First-principles data

Compound & Symmetry & Functional & E$_{form}$ [eV atom⁻¹] \\
\hline
La$_{3}$Zn$_{8}$In$_{3}$ & No. 71 & r2SCAN & -0.42 \\
FrTiBr$_{3}$ & No. 12 & r2SCAN+U+rVV10 & -1.74 \\
Ca$_{3}$Pd$_{2}$In$_{3}$ & No. 189 & r2SCAN & -0.64 \\
HgNiCl$_{5}$ & No. 15 & r2SCAN+U+rVV10 & -0.63 \\
Zr2Ir2Ge & C2/c & r2SCAN & -0.89 \\
TmMgSn & I4/mmm & r2SCAN & -0.62 \\
Np(HF$_{2}$)F$_{4}$ & No. 12 & r2SCAN+rVV10 & -3.07 \\
K$_{2}$CdSn & No. 63 & r2SCAN & -0.29 \\
SrCa$_{2}$Zn & No. 62 & r2SCAN & -0.11 \\
Ba4MgIn2 & R-3m & r2SCAN & -0.33 \\
CaCr$_{2}$O$_{6}$ & No. 12 & r2SCAN+U & -2.21 \\
EuGeN2 & I-42d & r2SCAN & -0.72 \\
Ca$_{4}$MgS$_{5}$ & No. 71 & r2SCAN & -2.28 \\
ZnAl$_{4}$S$_{7}$ & No. 31 & r2SCAN+rVV10 & -1.13 \\
Mg$_{3}$Ir$_{2}$PdIn$_{3}$ & No. 189 & r2SCAN & -0.38 \\
Sc$_{3}$Ni$_{8}$Ir & No. 160 & r2SCAN & -0.41 \\